HSE06 run on Si dangling bond back-bonded to two Si and one O near the SiO₂/Si(001) interface, 1.2 Å into the Si from interface 1, total charge +1, reaction: Si-H + H in a bond of the channel → bare Si + H2 (remark: one path at one site in one model; the reactants have a lower arrangement; this method missed its lab check) finished: energy of the initial state with respect to a lone neutral dangling bond, a free H₂ molecule and a hole at the Si VBM = -0.71 eV